Task: estimate the RPBE result for tungsten monophosphide in P6_3/mmc (at 2.5 GPa, started as wurtzite) (remark: doubtful: it includes the strain energy of another functional's geometry).
Answer: relative enthalpy ΔH (vs. WC-type) 714.3 meV atom⁻¹